initially bare Cu(110), then modified (added Br: 2.8 per nm²), recoil ejection of Br from the surface, kick along the outward normal to the Br atom, which has 2 Br-Cu bonds to the surface and is outermost, 0.72 nm² cell at 0 K | r²SCAN | mean length of its Br-Cu bonds to the surface (before the kick): 2.37 Å | Bader charge of the kicked Br (before the kick): -0.45 e | mean Bader charge of the Cu bonded to it (before the kick): 0.17 e